Q: What does HSE06 give for a (101) film of Th2Ge (about 12 Å thick)?
A: The DOS near E$_F$ (about ±0.2 eV) is 0.710 states/eV per atom.

Task: estimate the PBEsol result for Y$_3$Zn$_2$Si$_4$(010) surface (No. 12) (8.1 Å slab).
Answer: DOS near E$_F$ (about ±0.2 eV) 0.445 states/eV per atom

Task: estimate the vdW-DF2 result for Rh$_6$Zn$_5$B(001) surface (No. 71) (6.1 Å slab).
Answer: DOS near E$_F$ (about ±0.2 eV) 0.904 states/eV per atom

Q: What does BEEF-vdW give for Zr$_3$Pd$_5$(110) surface (No. 123) (12.2 Å slab)?
A: The DOS near E$_F$ (about ±0.2 eV) is 0.698 states/eV per atom.

Task: estimate the r2SCAN result for V$_3$CrMn(001) surface (No. 63) (4.0 Å slab).
Answer: DOS near E$_F$ (about ±0.2 eV) 1.338 states/eV per atom

Q: What does PBEsol give for RhPdO2 (R-3m)?
A: The DOS near E$_F$ (about ±0.2 eV) is 0.164 states/eV per atom and the average v$_F$ is 5.355 10⁵ m/s.

Task: estimate the PBEsol result for the (101) surface of Ca2LaZn3 (P4/mmm) (10.3 Å film).
Answer: DOS near E$_F$ (about ±0.2 eV) 0.891 states/eV per atom

Task: estimate the r2SCAN result for a (001) film of HfZr2Rh3 (about 15 Å thick (on the ordered crystal's own axes)).
Answer: DOS near E$_F$ (about ±0.2 eV) 0.451 states/eV per atom

Q: What does r2SCAN give for VWGe$_4$ (No. 12)?
A: The DOS near E$_F$ (about ±0.2 eV) is 0.360 states/eV per atom.

Q: What does PBEsol give for BaCuAlSi$_2$(100) surface (No. 119) (4.3 Å slab)?
A: The DOS near E$_F$ (about ±0.2 eV) is 0.536 states/eV per atom.

Task: estimate the PBEsol result for Ir2CoZn (R3m).
Answer: DOS near E$_F$ (about ±0.2 eV) 0.861 states/eV per atom, average v$_F$ 3.398 10⁵ m/s, spin polarization near the Fermi level -21.79 % and largest atomic spin magnetic moment 1.701 Bohr magnetons

Task: estimate the r2SCAN result for the (11-20) surface of Ba2Rh (P-3m1) (4.4 Å film).
Answer: DOS near E$_F$ (about ±0.2 eV) 0.952 states/eV per atom

Task: estimate the r2SCAN result for HfTiMoPd(110) surface (No. 99) (9.1 Å slab).
Answer: DOS near E$_F$ (about ±0.2 eV) 0.932 states/eV per atom

Q: What does r2SCAN give for a film, in (110) orientation, of BaY$_2$Ag$_3$ (~8 Å thick, indexed on the ordered crystal's axes)?
A: The DOS near E$_F$ (about ±0.2 eV) is 1.024 states/eV per atom.

Task: estimate the HISS result for a film, in (100) orientation, of TiMo$_2$Al$_2$ (~10 Å thick, indexed on the ordered crystal's axes).
Answer: DOS near E$_F$ (about ±0.2 eV) 0.372 states/eV per atom

Task: estimate the HSE03+SOC result for TaPt$_2$ (No. 139).
Answer: DOS near E$_F$ (about ±0.2 eV) 0.342 states/eV per atom and average v$_F$ 5.682 10⁵ m/s

Task: estimate the r2SCAN result for SnGe$_4$C(010) surface (No. 8) (5.7 Å slab).
Answer: DOS near E$_F$ (about ±0.2 eV) 0.464 states/eV per atom

Q: What does HSE06 give for WPd$_5$Cu$_4$(110) surface (No. 123) (7.9 Å slab)?
A: The DOS near E$_F$ (about ±0.2 eV) is 0.358 states/eV per atom.

Task: estimate the BLYP result for Nb$_3$IrPt$_2$(101) surface (No. 123) (8.2 Å slab).
Answer: DOS near E$_F$ (about ±0.2 eV) 0.932 states/eV per atom

Q: What does HSE06 give for Ta$_4$Nb$_2$C$_5$(110) surface (No. 12) (4.5 Å slab)?
A: The DOS near E$_F$ (about ±0.2 eV) is 0.445 states/eV per atom.

Task: estimate the HSE06 result for Mg$_5$Pd$_4$Sn (No. 123).
Answer: DOS near E$_F$ (about ±0.2 eV) 0.273 states/eV per atom

Q: What does N12 give for Ba$_6$Mg$_5$Ag(100) surface (No. 65) (9.0 Å slab)?
A: The DOS near E$_F$ (about ±0.2 eV) is 1.180 states/eV per atom.

Task: estimate the r2SCAN+D3(BJ) result for Mg$_2$Rh$_6$C(111) surface (No. 225) (9.0 Å slab).
Answer: DOS near E$_F$ (about ±0.2 eV) 0.683 states/eV per atom

Q: What does PBEsol give for YScAg$_4$(100) surface (No. 65) (5.1 Å slab)?
A: The DOS near E$_F$ (about ±0.2 eV) is 0.910 states/eV per atom.